First-principles data

| compound | symmetry | system | functional | result |
|---|---|---|---|---|
| (101̄2)-oriented Pt₂CuB surface | No. 194 | - | r2SCAN | vacuum work function 5.1 eV |
| CoAl₇O₁₂ | No. 148 | - | r2SCAN | V/N 8 Å3/atom |
| (001)-oriented Ti₂Ta₃Ni₁₃Te₂ surface | No. 115 | spin-paired calculation | r2SCAN | vacuum work function 4.6 eV |
| NaBa₂LaPt₂Zn₂C₁₂ | No. 164 | - | r2SCAN+rVV10 | net spin moment 0.0 μB per atom |
| KBaFe₃Co₃ | No. 38 | - | r2SCAN | E_f 0.6 eV atom⁻¹ |
| YSb₃Te₆ | No. 11 | - | r2SCAN+rVV10 | computed lowest direct bandgap 0.59 eV |
| BaCu₃Al₂ | No. 65 | - | r2SCAN | bulk modulus 68 GPa |
| LaAlN₂ | No. 122 | - | HSE06 | E_f -1.3 eV atom⁻¹ |
| RbSr₂IO₆ | No. 148 | - | r2SCAN | V/N 17 Å3/atom |
| GdGaO3 | Pnma | (100) surface, slab: large | r2SCAN | energy of adsorption of OH using the density functional chosen for this attempt 0.93 eV |
| YPaO4 | C2/m | - | r2SCAN | modulus of rigidity 90 GPa; modulus of elasticity 235 GPa |
| KAc₂SbTe₂ | No. 164 | - | HSE06 | computed lowest direct bandgap 1.80 eV; computed band gap with SOC 1.06 eV |
| CaLuCuS3 | Pnma | - | r2SCAN | computed band gap 1.5 eV |
| (102̄)-oriented ordered LaGe₀.₅Si₀.₅ surface | No. 11 | - | r2SCAN | surface energy per unit area 0.9 J m⁻² |
| YAlSi2 | P-3m1 | (0001) surface | r2SCAN | vacuum work function 4.2 eV |
| Ti8N7 | P4332 | - | PBEsol | bulk modulus 258 GPa |
| (132)-oriented Nb₃W₂Si₃C surface | No. 12 | - | r2SCAN+rVV10 | vacuum work function 4.5 eV |
| ruthenium monosilicide | No. 129 | - | r2SCAN+rVV10 | modulus of rigidity 97 GPa; modulus of elasticity 254 GPa |
| K₆Fe₆SnSi₁₇O₄₈ | No. 1 | - | r2SCAN+U | V/N 15 Å3/atom |
| Cu₂HgIn₂S₅ | No. 8 | - | HSE06 | net spin moment 0.0 μB per atom |
| (101)-oriented Sm₂HfN₃ surface | No. 11 | - | r2SCAN | adsorption energy of intact NH₃ (r²SCAN) -0.65 eV |
| cubic perovskite CsHgF₃ | - | - | r2SCAN | crystal density 6.72 g/cm3; energy relative to competing phases -15 meV atom⁻¹; cohesive energy 2.96 eV atom⁻¹ |
| tritin tetroxide | No. 14 | - | r2SCAN+rVV10 | modulus of rigidity 35 GPa; modulus of elasticity 82 GPa |
| Ca₂MgV₄Si₈O₂₂F₂ | No. 12 | - | r2SCAN+U | net spin moment 0.0 μB per atom |